Crystal	Case	Method	Remark	Net W growth per cycle (400 °C) [atoms/nm²]
two-step (AB) thermal ALD of W on single-crystal W(110), A = WCl5, B = CH3CH(CH3)OH	doses: 10 Pa for 2 s then 100 Pa for 10 s, with 5 s purges	a mean-field microkinetic model on RPBE//rev-vdW-DF2 (worse than guessing on published processes)	this model missed its lab check; etching; that may be false, as this functional puts deposition too far uphill; etching may be this functional's error	-0.49